Computed values

HSE06 predicts that low-density amorphous InGaZnO4 (5.24 g/cm³) with an O vacancy (168-atom supercell, sample 5, EF at the CBM, referenced to ½O2) (remark: a learned potential made the glass; not checked against measurements; corrected for the glass's own relaxation) has a formation energy at the most stable site (charge +2) of 2.08 eV.
r2SCAN gives H interstitial in amorphous In-Zn-O (In:Zn = 1:1) (162-atom supercell, sample 2, EF at the CBM, referenced to ½H2) (remark: a learned potential made the glass; not checked against measurements; the trap may ionise in a larger cell; includes a lasting rearrangement of the glass) a formation energy at the most stable site (charge -1, as a hydroxyl beside two trapped electrons) of 0.17 eV.